Simulation summary

[r2SCAN shifted to the HSE06 gap] NaTlHfF6 in P-31c: absorption threshold for vertical transitions at α = 1 μm⁻¹ = 6.73 eV, calculated absorption threshold measured from the band-gap energy = 0.03 eV, absorption threshold for vertical transitions at α = 10 μm⁻¹ = 7.06 eV, optical absorption coefficient for vertical transitions at a wavelength of 589 nm = 0.00 per μm, ideal solar cell efficiency for a 0.5 μm thick absorber with direct absorption only = 0.0 %
[r2SCAN+rVV10 shifted to the HSE06 gap] BaSrMgSe3 in Pnma: absorption threshold for vertical transitions at α = 1 μm⁻¹ = 3.29 eV, calculated absorption threshold measured from the band-gap energy = 0.40 eV, absorption threshold for vertical transitions at α = 10 μm⁻¹ = 4.10 eV, optical absorption coefficient for vertical transitions at a wavelength of 589 nm = 0.00 per μm, ideal solar cell efficiency for a 0.5 μm thick absorber with direct absorption only = 1.8 %
[r2SCAN+rVV10 shifted to the HSE06 gap] Cs4PbCl6 in R-3c: absorption threshold for vertical transitions at α = 1 μm⁻¹ = 5.26 eV, calculated absorption threshold measured from the band-gap energy = 0.08 eV, absorption threshold for vertical transitions at α = 10 μm⁻¹ = 5.46 eV, optical absorption coefficient for vertical transitions at a wavelength of 589 nm = 0.00 per μm, ideal solar cell efficiency for a 0.5 μm thick absorber with direct absorption only = 0.0 %
[r2SCAN+rVV10 shifted to the HSE06 gap] monoclinic K2TeBr6 in P21/c: absorption threshold for vertical transitions at α = 1 μm⁻¹ = 3.02 eV, calculated absorption threshold measured from the band-gap energy = 0.26 eV, absorption threshold for vertical transitions at α = 10 μm⁻¹ = 3.15 eV, optical absorption coefficient for vertical transitions at a wavelength of 589 nm = 0.00 per μm, ideal solar cell efficiency for a 0.5 μm thick absorber with direct absorption only = 3.8 %
[r2SCAN shifted to the HSE06 gap] LaAgW2O8 in P-1: absorption threshold for vertical transitions at α = 1 μm⁻¹ = 3.48 eV, calculated absorption threshold measured from the band-gap energy = 0.35 eV, absorption threshold for vertical transitions at α = 10 μm⁻¹ = 4.02 eV, optical absorption coefficient for vertical transitions at a wavelength of 589 nm = 0.00 per μm, ideal solar cell efficiency for a 0.5 μm thick absorber with direct absorption only = 1.1 %
[r2SCAN+rVV10 shifted to the HSE06 gap] Na2SO4·8H2O in P-1: absorption threshold for vertical transitions at α = 1 μm⁻¹ = 7.74 eV, calculated absorption threshold measured from the band-gap energy = 0.52 eV, absorption threshold for vertical transitions at α = 10 μm⁻¹ = 9.04 eV, optical absorption coefficient for vertical transitions at a wavelength of 589 nm = 0.00 per μm, ideal solar cell efficiency for a 0.5 μm thick absorber with direct absorption only = 0.0 %
[r2SCAN shifted to the HSE06 gap] La3GdO4Cl4 in Pmm2: absorption threshold for vertical transitions at α = 1 μm⁻¹ = 5.93 eV, calculated absorption threshold measured from the band-gap energy = 0.18 eV, absorption threshold for vertical transitions at α = 10 μm⁻¹ = 6.82 eV, optical absorption coefficient for vertical transitions at a wavelength of 589 nm = 0.00 per μm, ideal solar cell efficiency for a 0.5 μm thick absorber with direct absorption only = 0.0 %
[r2SCAN+rVV10 shifted to the HSE06 gap] Na2Se·5H2O in Cmcm: absorption threshold for vertical transitions at α = 1 μm⁻¹ = 4.39 eV, calculated absorption threshold measured from the band-gap energy = 0.06 eV, absorption threshold for vertical transitions at α = 10 μm⁻¹ = 5.06 eV, optical absorption coefficient for vertical transitions at a wavelength of 589 nm = 0.00 per μm, ideal solar cell efficiency for a 0.5 μm thick absorber with direct absorption only = 0.0 %
[r2SCAN+rVV10 shifted to the HSE06 gap] C11H17FN8O3 in P-1: absorption threshold for vertical transitions at α = 1 μm⁻¹ = 3.97 eV, calculated absorption threshold measured from the band-gap energy = 0.04 eV, absorption threshold for vertical transitions at α = 10 μm⁻¹ = 4.70 eV, optical absorption coefficient for vertical transitions at a wavelength of 589 nm = 0.00 per μm, ideal solar cell efficiency for a 0.5 μm thick absorber with direct absorption only = 0.0 %
[r2SCAN+U shifted to the HSE06 gap] CeBrCl2 in P21/m: absorption threshold for vertical transitions at α = 1 μm⁻¹ = 4.66 eV, calculated absorption threshold measured from the band-gap energy = 0.04 eV, absorption threshold for vertical transitions at α = 10 μm⁻¹ = 6.46 eV, optical absorption coefficient for vertical transitions at a wavelength of 589 nm = 0.00 per μm, ideal solar cell efficiency for a 0.5 μm thick absorber with direct absorption only = 0.0 %
[r2SCAN shifted to the HSE06 gap] Ba3Zn6Si4TeO20 in C2/m: absorption threshold for vertical transitions at α = 1 μm⁻¹ = 5.59 eV, calculated absorption threshold measured from the band-gap energy = 0.88 eV, absorption threshold for vertical transitions at α = 10 μm⁻¹ = 6.09 eV, optical absorption coefficient for vertical transitions at a wavelength of 589 nm = 0.00 per μm, ideal solar cell efficiency for a 0.5 μm thick absorber with direct absorption only = 0.0 %
[r2SCAN shifted to the HSE06 gap] K2Cr2HAsO10 in P3221: absorption threshold for vertical transitions at α = 1 μm⁻¹ = 4.41 eV, calculated absorption threshold measured from the band-gap energy = 0.03 eV, absorption threshold for vertical transitions at α = 10 μm⁻¹ = 4.59 eV, optical absorption coefficient for vertical transitions at a wavelength of 589 nm = 0.00 per μm, ideal solar cell efficiency for a 0.5 μm thick absorber with direct absorption only = 0.0 %
[r2SCAN+rVV10 shifted to the HSE06 gap] C12H16AgClN4O6 in P-421c: absorption threshold for vertical transitions at α = 1 μm⁻¹ = 6.67 eV, calculated absorption threshold measured from the band-gap energy = 0.03 eV, absorption threshold for vertical transitions at α = 10 μm⁻¹ = 6.89 eV, optical absorption coefficient for vertical transitions at a wavelength of 589 nm = 0.00 per μm, ideal solar cell efficiency for a 0.5 μm thick absorber with direct absorption only = 0.0 %
[r2SCAN+rVV10 shifted to the HSE06 gap] C6H20N4Si in P-1: absorption threshold for vertical transitions at α = 1 μm⁻¹ = 5.61 eV, calculated absorption threshold measured from the band-gap energy = 0.48 eV, absorption threshold for vertical transitions at α = 10 μm⁻¹ = 6.75 eV, optical absorption coefficient for vertical transitions at a wavelength of 589 nm = 0.00 per μm, ideal solar cell efficiency for a 0.5 μm thick absorber with direct absorption only = 0.0 %
[r2SCAN shifted to the HSE06 gap] NbAsO4 in P21: absorption threshold for vertical transitions at α = 1 μm⁻¹ = 4.14 eV, calculated absorption threshold measured from the band-gap energy = 0.13 eV, absorption threshold for vertical transitions at α = 10 μm⁻¹ = 4.28 eV, optical absorption coefficient for vertical transitions at a wavelength of 589 nm = 0.00 per μm, ideal solar cell efficiency for a 0.5 μm thick absorber with direct absorption only = 0.0 %
[r2SCAN shifted to the HSE06 gap] CsYO2 in P63/mmc: absorption threshold for vertical transitions at α = 1 μm⁻¹ = 4.54 eV, calculated absorption threshold measured from the band-gap energy = 0.32 eV, absorption threshold for vertical transitions at α = 10 μm⁻¹ = 5.75 eV, optical absorption coefficient for vertical transitions at a wavelength of 589 nm = 0.00 per μm, ideal solar cell efficiency for a 0.5 μm thick absorber with direct absorption only = 0.0 %
[r2SCAN shifted to the HSE06 gap] Rb2GeF4 in Cmcm: absorption threshold for vertical transitions at α = 1 μm⁻¹ = 3.91 eV, calculated absorption threshold measured from the band-gap energy = 0.13 eV, absorption threshold for vertical transitions at α = 10 μm⁻¹ = 3.91 eV, optical absorption coefficient for vertical transitions at a wavelength of 589 nm = 0.00 per μm, ideal solar cell efficiency for a 0.5 μm thick absorber with direct absorption only = 0.1 %
[r2SCAN+U shifted to the HSE06 gap] Li5Cr2V3O10 in P-1: absorption threshold for vertical transitions at α = 1 μm⁻¹ = 2.80 eV, calculated absorption threshold measured from the band-gap energy = 0.02 eV, absorption threshold for vertical transitions at α = 10 μm⁻¹ = 2.86 eV, optical absorption coefficient for vertical transitions at a wavelength of 589 nm = 0.00 per μm, ideal solar cell efficiency for a 0.5 μm thick absorber with direct absorption only = 6.7 %
[r2SCAN+rVV10 shifted to the HSE06 gap] BaSr2S3 in P-3m1: absorption threshold for vertical transitions at α = 1 μm⁻¹ = 3.62 eV, calculated absorption threshold measured from the band-gap energy = 0.38 eV, absorption threshold for vertical transitions at α = 10 μm⁻¹ = 3.80 eV, optical absorption coefficient for vertical transitions at a wavelength of 589 nm = 0.00 per μm, ideal solar cell efficiency for a 0.5 μm thick absorber with direct absorption only = 0.7 %
[r2SCAN+U shifted to the HSE06 gap] beta-CrAsO4: absorption threshold for vertical transitions at α = 1 μm⁻¹ = 4.09 eV, calculated absorption threshold measured from the band-gap energy = 0.23 eV, absorption threshold for vertical transitions at α = 10 μm⁻¹ = 5.23 eV, optical absorption coefficient for vertical transitions at a wavelength of 589 nm = 0.00 per μm, ideal solar cell efficiency for a 0.5 μm thick absorber with direct absorption only = 0.0 %
[r2SCAN+U+rVV10 shifted to the HSE06 gap] MoOF in C2/m: absorption threshold for vertical transitions at α = 1 μm⁻¹ = 2.95 eV, calculated absorption threshold measured from the band-gap energy = 0.19 eV, absorption threshold for vertical transitions at α = 10 μm⁻¹ = 3.34 eV, optical absorption coefficient for vertical transitions at a wavelength of 589 nm = 0.00 per μm, ideal solar cell efficiency for a 0.5 μm thick absorber with direct absorption only = 4.9 %
[r2SCAN shifted to the HSE06 gap] La3Al2RhO9 in P-3m1: absorption threshold for vertical transitions at α = 1 μm⁻¹ = 4.11 eV, calculated absorption threshold measured from the band-gap energy = 0.59 eV, absorption threshold for vertical transitions at α = 10 μm⁻¹ = 4.91 eV, optical absorption coefficient for vertical transitions at a wavelength of 589 nm = 0.00 per μm, ideal solar cell efficiency for a 0.5 μm thick absorber with direct absorption only = 0.0 %
[r2SCAN shifted to the HSE06 gap] KTlZnF6 in P-31c: absorption threshold for vertical transitions at α = 1 μm⁻¹ = 5.68 eV, calculated absorption threshold measured from the band-gap energy = 0.54 eV, absorption threshold for vertical transitions at α = 10 μm⁻¹ = 6.74 eV, optical absorption coefficient for vertical transitions at a wavelength of 589 nm = 0.00 per μm, ideal solar cell efficiency for a 0.5 μm thick absorber with direct absorption only = 0.0 %
[r2SCAN shifted to the HSE06 gap] wurtzite BeSe in P63mc: absorption threshold for vertical transitions at α = 1 μm⁻¹ = 5.37 eV, calculated absorption threshold measured from the band-gap energy = 1.25 eV, absorption threshold for vertical transitions at α = 10 μm⁻¹ = 5.61 eV, optical absorption coefficient for vertical transitions at a wavelength of 589 nm = 0.00 per μm, ideal solar cell efficiency for a 0.5 μm thick absorber with direct absorption only = 0.0 %